Formula & Functional & Remark & Relative energy of substitutional Si, referenced to the most stable Si state there [eV] & Relative stability of the Si_Cu–V_Cu pair (energy above the most stable Si state there) [eV] & Excess energy of interstitial or interstitialcy Si over the most favorable Si state there [eV] \\
\hline
GB diffusion of Si in the Σ5 (310)[001] symmetric tilt GB of fcc Cu & RPBE & the same calculation in r2SCAN missed its lab check & 0.00 & 0.42 & 0.12 \\